Calculated properties

Q: What does r2SCAN give for TaBO4 (space group I4_1/amd) (temperature: 300 K)?
A: The ω at 50% κph accumulation (100 nm grains) is 129 cm⁻¹ and the ω at 90% κph accumulation (100 nm grains) is 339 cm⁻¹.

Task: estimate the r2SCAN result for VLaO4 (space group P4/nbm) (temperature: 600 K).
Answer: ω at 50% κph accumulation (100 nm grains) 94 cm⁻¹ and ω at 90% κph accumulation (100 nm grains) 424 cm⁻¹

Task: estimate the r2SCAN+rVV10 result for Ca2BaSbP (space group P4mm) (temperature: 600 K).
Answer: ω at 50% κph accumulation (100 nm grains) 55 cm⁻¹ and ω at 90% κph accumulation (100 nm grains) 260 cm⁻¹

Q: What does r2SCAN+rVV10 give for MgCdSeS (space group R3m) (at 300 K)?
A: The ω at 50% κph accumulation (100 nm grains) is 77 cm⁻¹ and the ω at 90% κph accumulation (100 nm grains) is 167 cm⁻¹.

Q: What does r2SCAN+rVV10 give for CrAgP2Se6 (space group C2) (temperature: 300 K)?
A: The ω at 50% κph accumulation (100 nm grains) is 28 cm⁻¹ and the ω at 90% κph accumulation (100 nm grains) is 102 cm⁻¹.

Q: What does r2SCAN+rVV10 give for ZnCdTe2 (space group R3m) (temperature: 300 K)?
A: The ω at 50% κph accumulation (100 nm grains) is 41 cm⁻¹ and the ω at 90% κph accumulation (100 nm grains) is 91 cm⁻¹.

Q: What does r2SCAN give for GaDy3O6 (space group Cmc2_1) (temperature: 300 K)?
A: The ω at 50% κph accumulation (100 nm grains) is 65 cm⁻¹ and the ω at 90% κph accumulation (100 nm grains) is 186 cm⁻¹.

Q: What does r2SCAN give for RhAsP (space group P2_1/c) (temperature: 600 K)?
A: The ω at 50% κph accumulation (100 nm grains) is 109 cm⁻¹ and the ω at 90% κph accumulation (100 nm grains) is 179 cm⁻¹.

Q: What does r2SCAN+rVV10 give for AlIn2YS6 (space group C2/c) (temperature: 600 K)?
A: The ω at 50% κph accumulation (100 nm grains) is 35 cm⁻¹ and the ω at 90% κph accumulation (100 nm grains) is 157 cm⁻¹.

Q: What does r2SCAN give for Ba3Sr9Al4O16F4 (space group P422) (at 600 K)?
A: The ω at 50% κph accumulation (100 nm grains) is 76 cm⁻¹ and the ω at 90% κph accumulation (100 nm grains) is 411 cm⁻¹.

Task: estimate the r2SCAN+U result for ErCrTeO6 (space group P-31c) (at 600 K).
Answer: ω at 50% κph accumulation (100 nm grains) 86 cm⁻¹ and ω at 90% κph accumulation (100 nm grains) 320 cm⁻¹

Q: What does r2SCAN+rVV10 give for HfZnBa2S5 (space group Cmc2_1) (temperature: 300 K)?
A: The ω at 50% κph accumulation (100 nm grains) is 46 cm⁻¹ and the ω at 90% κph accumulation (100 nm grains) is 108 cm⁻¹.

Task: estimate the r2SCAN result for Ca4TiN4 (space group P-1) (at 600 K).
Answer: ω at 50% κph accumulation (100 nm grains) 85 cm⁻¹ and ω at 90% κph accumulation (100 nm grains) 283 cm⁻¹

Q: What does r2SCAN+rVV10 give for FeBiBa2S5 (space group Pnma) (temperature: 300 K)?
A: The ω at 50% κph accumulation (100 nm grains) is 33 cm⁻¹ and the ω at 90% κph accumulation (100 nm grains) is 89 cm⁻¹.

Task: estimate the r2SCAN+rVV10 result for Ca2SrBaSb2O (space group I4mm) (temperature: 600 K).
Answer: ω at 50% κph accumulation (100 nm grains) 56 cm⁻¹ and ω at 90% κph accumulation (100 nm grains) 182 cm⁻¹

Q: What does r2SCAN give for La2Zr2O7 (space group C2/m) (at 300 K)?
A: The ω at 50% κph accumulation (100 nm grains) is 57 cm⁻¹ and the ω at 90% κph accumulation (100 nm grains) is 263 cm⁻¹.

Q: What does r2SCAN+rVV10 give for CaSr4Te5 (space group I4/mmm) (temperature: 600 K)?
A: The ω at 50% κph accumulation (100 nm grains) is 62 cm⁻¹ and the ω at 90% κph accumulation (100 nm grains) is 96 cm⁻¹.

Task: estimate the r2SCAN result for La2Ta3O8S2 (space group Pnnm) (at 300 K).
Answer: ω at 50% κph accumulation (100 nm grains) 60 cm⁻¹ and ω at 90% κph accumulation (100 nm grains) 270 cm⁻¹

Task: estimate the r2SCAN result for YMnS3 (space group Pnma) (at 600 K).
Answer: ω at 50% κph accumulation (100 nm grains) 58 cm⁻¹ and ω at 90% κph accumulation (100 nm grains) 227 cm⁻¹

Q: What does r2SCAN give for CuMnCr4S8 (space group F-43m) (at 600 K)?
A: The ω at 50% κph accumulation (100 nm grains) is 70 cm⁻¹ and the ω at 90% κph accumulation (100 nm grains) is 159 cm⁻¹.

Task: estimate the r2SCAN+rVV10 result for EuI2 (space group P21/c) (at 300 K).
Answer: ω at 50% κph accumulation (100 nm grains) 26 cm⁻¹ and ω at 90% κph accumulation (100 nm grains) 82 cm⁻¹

Q: What does r2SCAN give for ZrMgN2 (space group Pnma) (temperature: 300 K)?
A: The ω at 50% κph accumulation (100 nm grains) is 115 cm⁻¹ and the ω at 90% κph accumulation (100 nm grains) is 280 cm⁻¹.

Q: What does r2SCAN+U+rVV10 give for O1-CoO2 (temperature: 300 K)?
A: The ω at 50% κph accumulation (100 nm grains) is 191 cm⁻¹ and the ω at 90% κph accumulation (100 nm grains) is 390 cm⁻¹.

Task: estimate the r2SCAN+U result for GdFeO3-type MnBiO3 (temperature: 300 K).
Answer: ω at 50% κph accumulation (100 nm grains) 84 cm⁻¹ and ω at 90% κph accumulation (100 nm grains) 396 cm⁻¹